Calculated properties

At the r2SCAN shifted to the HSE06 gap level, triclinic K2AgClF6 (P-1) shows a refractive index at 589 nm at 22° to the c axis of 1.45, a refractive index n at 42° from [100] (λ = 589 nm) of 1.58 and an index of refraction at 589 nm along a principal axis tilted 10° from b of 1.73.

According to r2SCAN shifted to the HSE06 gap, Cs3NaZn2Sn2 (Pm) has a refractive index at 589 nm at 32° to the c axis of 3.15, a refractive index n at 17° from [100] (λ = 589 nm) of 2.75 and a real part of the refractive index for E ∥ b at 589 nm of 3.55.

According to r2SCAN+rVV10 shifted to the HSE06 gap, ZnInGaSe4 (I-4) has a refractive index for 589 nm light polarised normal to the c axis of 2.92 and a n (E ∥ c, λ = 589 nm) of 2.84.

According to r2SCAN+rVV10 shifted to the HSE06 gap, orthorhombic SrCaMnSe3 (Cmcm) has a refractive index along the a axis at 589 nm of 2.47, a real part of the refractive index for E ∥ b at 589 nm of 2.41 and a n (E ∥ c, λ = 589 nm) of 2.46.